low-density a-InGaZnO4 (ρ = 4.75 g/cm³), O atom (bonded to 2 Ga and 1 Zn; 2.90 Å from the defect) at an O vacancy (charge 0; the missing O was bonded to 1 In, 2 Ga and 1 Zn; nearest metals Ga at 1.6 Å, In at 2.1 Å, Ga at 2.2 Å, Zn at 2.5 Å and Ga at 2.9 Å) / r²SCAN (remark: such values missed their lab check; a learned potential made the glass) / ¹⁷O quadrupole coupling constant (C_Q): 5.68 MHz / quadrupolar asymmetry parameter ηQ: 0.46